Computed values

Calculations on the reaction Hf(HCOO)2* + 2 F* → HfF2(HCOO)2(g) at the added Hf atom (originally bonded to 6 F) on HfF4(100) with one added HfF4 unit (1.52 nm² cell) with RPBE//r²SCAN+rVV10 (remark: not checked against measurements) yield a desorption energy of the volatile etch product of 0.23 eV.

With rev-vdW-DF2//r²SCAN+rVV10, we obtain for the reaction Ga(NMe2)2* + F* → Ga vacancy + GaF(NMe2)2(g) at a top Ga atom (originally bonded to 6 F) on hexacoordinate site on the (011̄2) face of GaF₃ (periodic surface cell, 2.01 nm² in area) (remark: not checked against measurements; a state may be metastable) a desorption energy of the volatile etch product of 3.83 eV.

With ωB97M-V//r²SCAN+rVV10, we obtain for the reaction Al(C2H5)2* + F* → Al vacancy + AlF(C2H5)2(g) at a top Al atom (originally bonded to 6 F) on alpha-AlF₃ (011̄2), 6-fold coordinated site (periodic surface cell, 1.92 nm² in area) (remark: not checked against measurements; a state may be metastable) a desorption energy of the volatile etch product of 3.92 eV.

Calculations on the reaction Zr(CF3COO)3* + F* → ZrF(CF3COO)3(g) at the added Zr atom (originally bonded to 6 F) on β-ZrF₄(100) with one added ZrF₄ unit (periodic surface cell, 1.54 nm² in area) with r²SCAN+rVV10 (remark: not checked against measurements) yield a desorption energy of the volatile etch product of 3.61 eV.

With RPBE//r²SCAN+rVV10, we obtain for the reaction Hf(HCOO)3* + F* → Hf vacancy + HfF(HCOO)3(g) at a top Hf atom (originally bonded to 6 F) on amorphous HfOF2 (1.39 nm² cell) (remark: not checked against measurements; one site of one small amorphous model) a desorption energy of the volatile etch product of 0.78 eV.

Calculations on the reaction Hf(HCOO)4* → Hf vacancy + Hf(HCOO)4(g) at a top Hf atom (originally bonded to 6 F; already out on the surface, 6.3 Å from its lattice site) on fluorinated monoclinic HfO2(-111), with 18.3 F per nm² (in a rebuilt form of the surface, 1.31 nm² cell) with rev-vdW-DF2//r²SCAN+rVV10 (remark: not checked against measurements; the last uptake includes an O atom's return to its site; the surface has many rebuilt forms, and lower ones may exist; the surface is metastable, as it has a lower form) yield a desorption energy of the volatile etch product of 3.46 eV.

Calculations on the reaction Ba(PMe3)* + 2 F* → Ba vacancy + BaF2(PMe3)(g) at a top Ba atom (originally bonded to 7 F) on (111)-oriented BaF₂ surface (periodic surface cell, 1.48 nm² in area) with r²SCAN+rVV10 (remark: not checked against measurements) yield a desorption energy of the volatile etch product of 5.92 eV.

Calculations on the reaction In(dmae)3* → In vacancy + In(dmae)3(g) (dmae = 2-dimethylaminoethoxide) at a top In atom (originally bonded to 3 O and 3 F) on fluorinated bixbyite In2O3(111), with 3.4 F per nm² (1.78 nm² cell) with ωB97M-V//r²SCAN+rVV10 (remark: not checked against measurements; a state may be metastable; crowded by its periodic images) yield a desorption energy of the volatile etch product of 6.85 eV.

With rev-vdW-DF2//r²SCAN+rVV10, we obtain for the reaction Al(SCH3)3* + 3 H* (on O) → Al vacancy holding 3 H + Al(SCH3)3(g) at a top Al atom (originally bonded to 3 O) on bare α-Al2O3(0001) (1.37 nm² cell) (remark: not checked against measurements) a desorption energy of the volatile etch product of 6.15 eV.

With HSE06-D3(BJ)//r²SCAN+rVV10, we obtain for the reaction PdI2* → Pd vacancy + PdI2(g) at a top Pd atom (originally bonded to 4 Cl) on α-phase PdCl₂(110) (periodic surface cell, 1.55 nm² in area) (remark: not checked against measurements; another spin state is close in energy) a desorption energy of the volatile etch product of 5.73 eV.

Calculations on the reaction Mg(acnac)2* → Mg vacancy + Mg(acnac)2(g) (acnac = 4-iminopent-2-en-2-olate) at a top Mg atom (originally bonded to 5 Cl) on (101̄4)-oriented MgCl₂ surface (periodic surface cell, 1.56 nm² in area) with ωB97M-V//r²SCAN+rVV10 (remark: not checked against measurements) yield a desorption energy of the volatile etch product of 2.80 eV.

Calculations on the reaction Sr(dmae)* + F* → Sr vacancy + SrF(dmae)(g) (dmae = 2-dimethylaminoethoxide) at a top Sr atom (originally bonded to 7 F) on SrF2(111) (1.29 nm² cell) with r²SCAN+rVV10 (remark: not checked against measurements) yield a desorption energy of the volatile etch product of 6.69 eV.

With rev-vdW-DF2//r²SCAN+rVV10, we obtain for the reaction CrCl3* → Cr vacancy + CrCl3(g) at a top Cr atom (originally bonded to 5 F) on fivefold site on the (011̄2) surface of CrF₃ (periodic surface cell, 1.27 nm² in area) (remark: not checked against measurements; a state may be metastable; includes a rearrangement of the surface; its electronic state is in doubt) a desorption energy of the volatile etch product of 4.06 eV.

Calculations on the reaction Sn(SCH3)* + 3 F* → Sn vacancy + SnF3(SCH3)(g) at a top Sn atom (originally bonded to 6 F) on SnF4(001) (1.65 nm² cell) with RPBE//r²SCAN+rVV10 (remark: not checked against measurements) yield a desorption energy of the volatile etch product of 1.32 eV.

With HSE06-D3(BJ)//r²SCAN+rVV10, we obtain for the reaction Co(NH3)2* + 2 Cl* → CoCl2(NH3)2(g) at the added Co atom (originally bonded to 4 Cl) on CoCl₂(101̄4) + 1 CoCl₂ unit (periodic surface cell, 1.49 nm² in area) (remark: not checked against measurements; another spin state is close in energy) a desorption energy of the volatile etch product of 1.71 eV.

With rev-vdW-DF2//r²SCAN+rVV10, we obtain for the reaction Zn(PEt3)2* + 2 Cl* → Zn vacancy + ZnCl2(PEt3)2(g) at a top Zn atom (originally bonded to 4 Cl) on (100) surface of δ-ZnCl₂ (periodic surface cell, 1.82 nm² in area) (remark: not checked against measurements) a desorption energy of the volatile etch product of 2.03 eV.

Calculations on the reaction Sc(C2H5)2* + F* → Sc vacancy + ScF(C2H5)2(g) at a top Sc atom (originally bonded to 5 F) on fivefold site on the (100) surface of ScF₃ (periodic surface cell, 1.62 nm² in area) with rev-vdW-DF2//r²SCAN+rVV10 (remark: not checked against measurements; includes a rearrangement of the surface; the vacancy's form may be peculiar to r2SCAN+rVV10) yield a desorption energy of the volatile etch product of 4.77 eV.

Calculations on the reaction Zn(en)* + 2 F* → Zn vacancy + ZnF2(en)(g) (en = ethylenediamine) at a top Zn atom (originally bonded to 5 F) on (110)-oriented ZnF₂ surface (periodic surface cell, 1.65 nm² in area) with ωB97M-V//r²SCAN+rVV10 (remark: not checked against measurements) yield a desorption energy of the volatile etch product of 5.17 eV.

Calculations on the reaction Y(PMe3)* + 3 F* → Y vacancy + YF3(PMe3)(g) at a top Y atom (originally bonded to 3 O and 3 F) on fluorinated (111) facet of bixbyite Y₂O₃ carrying 3.1 F per square nanometre (periodic surface cell, 1.94 nm² in area) with ωB97M-V//r²SCAN+rVV10 (remark: not checked against measurements; a state may be metastable) yield a desorption energy of the volatile etch product of 8.56 eV.

Calculations on the reaction La(C2H5)3* → La vacancy + La(C2H5)3(g) at a top La atom (originally bonded to 8 Cl) on (101̄0)-oriented LaCl₃ surface (periodic surface cell, 1.96 nm² in area) with r²SCAN+rVV10 (remark: not checked against measurements) yield a desorption energy of the volatile etch product of 3.97 eV.